First-principles data

## low-density a-InGaZnO4 (ρ = 4.75 g/cm³), In atom (neighbours O at 2.07, 2.11 and 2.12 Å; nearest metal Ga at 2.96 Å; 1.72 Å from the defect) with the most spin in its sphere at an O vacancy with one H 4.1 Å away (charge 0; as H on metal; the missing O was bonded to 1 In and 2 Ga; the metals nearest to the vacant site are In at 1.7 Å, Ga at 2.3 Å, Zn at 2.3 Å, Zn at 3.8 Å and Ga at 3.8 Å)
LAK on r2SCAN geometries results
remark: not checked against measurements; a learned potential made the glass; the isotropic part lacks core polarization; this form is never the stable one in HSE06
isotropic ¹¹⁵In HFCC: 5448 MHz
¹¹⁵In A-tensor principal value (smallest by absolute value): 5345 MHz
middle eigenvalue of the In-115 hyperfine matrix (ordered by magnitude): 5349 MHz
A_max(¹¹⁵In) (hyperfine principal value of largest magnitude): 5650 MHz